formula & system & functional & remark & result \\
\hline
a-In-Ga-O (cation ratio In:Ga = 1:2) & Ga atom (bonded to 4 O; 2.48 Å from the defect) at interstitial H (charge -1; as a hydroxyl; nearest metals Ga at 2.5 Å, In at 2.6 Å, Ga at 2.8 Å, In at 2.9 Å and Ga at 2.9 Å) & DFT-r2SCAN & such values missed their lab check; a learned potential made the glass; metals trap two of the electrons, and in HSE06 such forms are almost never as stable as charge +1; includes a lasting rearrangement of the glass & quadrupole coupling C_Q of ⁷¹Ga 18.0 MHz; field-gradient asymmetry η 0.31 \\
amorphous In-Ga-Zn oxide (In:Ga:Zn = 2:1:1) & Ga atom (bonded to 4 O; 3.53 Å from the defect) at an O vacancy with one H 2.1 Å away (charge -1; as H on metal; the missing O was bonded to 2 Ga and 1 Zn; the metals nearest to the vacant site are Ga at 1.6 Å, Zn at 1.9 Å, Ga at 1.9 Å, Ga at 2.7 Å and Zn at 3.4 Å) & HSE06 on r2SCAN geometries & such values missed their lab check; a learned potential made the glass; it may ionize in a larger cell; metals trap two of the electrons, and in HSE06 such forms are almost never as stable as charge +1; the sign means little, as η is near 1 & quadrupole coupling C_Q of ⁷¹Ga -4.8 MHz \\